At the DFT-r2SCAN level, S substituting for Co at the Σ9 (221)[1-10] symmetric tilt grain boundary in fluorite CoSi2 (Co substitutional site, 0.6 Å off the boundary plane, 1 solute/1.27 nm²) (remark: not checked against measurements) shows an impurity segregation energy with respect to a substitutional lattice site in bulk CoSi2 (negative if bound) of 0.02 eV.

According to DFT-r2SCAN, S substituting for Co at the coincidence interface of Si-terminated CoSi2(111) with N-terminated WC-type TaN(0001) (solute substitution for Co at a distance of 1.5 Å from the interface plane, one solute per 0.86 nm², 7:12 surface-cell coincidence, 10.9° rotation, strain on TaN -2.2% and -2.2%) (remark: not checked against measurements; an idealized interface, with no sites tried inside the TaN; a lower structure may exist; the clean interface may be only metastable) has an impurity segregation energy with respect to a substitutional lattice site in bulk CoSi2 (negative if bound) of -0.53 eV.